{"formula": "InGaZnO₄ (amorphous, quench rate = 270 K/ps)", "case": "Ga atom (bonded to 5 O; 3.36 Å from the defect) at interstitial H (charge -1; as H on metal; nearest metals Ga at 1.5 Å, Zn at 2.5 Å, In at 2.6 Å, Zn at 2.9 Å and In at 3.3 Å)", "xc": "DFT (r2SCAN)", "remark": "not checked against measurements; a learned potential made the glass; usually not the lowest form at this charge; without the cell's charged background, about 0.2 eV higher per unit of positive charge; with the core hole its sign may differ", "Ga 1s XPS binding energy shift (initial-state approximation) referenced to the mean of all Ga sites in the defect-free film [eV]": 0.00, "initial-state Ga 1s core-level shift (CLS) from the same atom's binding energy in the pristine structure [eV]": 0.10}